LAK on r²SCAN geometries gives an In atom (neighbours O at 2.07, 2.10, 2.15, 2.21 and 2.21 Å; nearest metal Ga at 3.15 Å; 2.45 Å from the defect) at an O vacancy (charge +1; the missing O was bonded to 3 In and 1 Ga; nearest metals Ga at 2.1 Å, In at 2.1 Å, In at 2.3 Å, In at 2.5 Å and Ga at 3.3 Å) in indium gallium oxide (amorphous, 1 In per 1 Ga) (remark: a learned potential made the glass; this form is never the stable one in HSE06) a local s spin magnetization inside the PAW sphere of 0.005 electrons, a p component of the local spin magnetization in the PAW sphere of -0.001 electrons and a d contribution to the atomic spin moment inside the PAW sphere of 0.001 electrons.